First-principles data

crystal; case; theory; remark; highest filled level relative to the wurtzite phase's (aligned at the anions) [eV]; lowest empty level relative to the wurtzite phase's (aligned at the anions) [eV]
hexagonal Al0.75Sc0.25N (layered, basal planes fixed flat) with site occupancies of 2.08% Si (cation) and 2.08% C (anion); 0 GPa, Al35Sc12SiCN47 quasirandom supercell, single configuration; HSE06 on r2SCAN+rVV10 geometries; not checked against measurements; 0.84; -0.33
P-substituted zinc blende Al0.75Sc0.25N (4.17% of anion sites); 0 GPa, Al36Sc12P2N46 quasirandom supercell, single configuration; HSE06 on r2SCAN+rVV10 geometries; not checked against measurements; 0.16; -0.47
zinc blende BeO with Zn on 16.7% of the cation sites; stress-free, one quasi-random Be40Zn8O48 cell; HSE06 on r2SCAN+rVV10 geometries; not checked against measurements; -0.07; -0.31
zinc blende AlN with Ga on 16.7% of the cation sites and La on 16.7% of the cation sites; stress-free, one quasi-random Al32Ga8La8N48 cell; HSE06 on r2SCAN+rVV10 geometries; not checked against measurements; -0.10; -0.02
rocksalt-structured GaN with 12.5% of its cation sites taken by Be and 12.5% by Si; 0 GPa, Ga36Be6Si6N48 quasirandom supercell, single configuration; HSE06 on r2SCAN+rVV10 geometries; not checked against measurements; -0.24; -0.98
planar-constrained hexagonal h-AlN with 4.17% of the cations replaced by Ga and 4.17% by Lu; 0 GPa, Al44Ga2Lu2N48 quasirandom supercell, single configuration; HSE06 on r2SCAN+rVV10 geometries; not checked against measurements; 1.21; 0.23
layered hexagonal (held flat) GaN with As on 2.08% of the anion sites; unstrained Ga48N47As supercell; HSE06 on r2SCAN+rVV10 geometries; not checked against measurements; 0.22; -0.05
layered hexagonal (held flat) AlN with Mg on 25% of the cation sites and Zr on 25% of the cation sites, with the dopants filling whole columns along c; unstrained Al24Mg12Zr12N48 supercell; HSE06 on r2SCAN+rVV10 geometries; not checked against measurements; 0.77; -0.22